{"compound": "hexagonal VLiNCl", "space_group": "P-6m2, #187", "method": "PET-OMat-S (machine-learned potential)", "volume [Å³ per atom]": 12.1}
{"compound": "Cu4In3GaO8", "space_group": "P2/m", "system": "+3% uniaxial strain along [100]", "method": "PET-OMAD-S (machine-learned potential)", "volume [Å³ per atom]": 13.1}